Calculated properties

W3MoTe2Se6 (R3m) by r2SCAN+rVV10 -> cell volume per atom 22.1 Å3/atom
LiAlB4 (P6/mmm) by DFT (r2SCAN) -> cell volume per atom 8.7 Å3/atom